DFT results

wurtzite gallium(III) nitride, pair made of a Fe atom occupying a Ga lattice site and a N self-interstitial, 0 charge state, spin-2, near-Cs symmetry
functional: PBEsol on HSE06 geometries
total spin population on the Fe atoms: 3.00 electrons
total spin population on the Ga atoms: 0.14 electrons
total spin population on the N atoms: 0.86 electrons